Calculated properties

Crystal & Space group & Functional & Bulk modulus B_0 [GPa] \\
\hline
Cs12Au6Sn & Im-3 & r2SCAN meta-GGA & 6 \\
CsDyHgTe3 & Cmcm & r²SCAN+rVV10 & 23 \\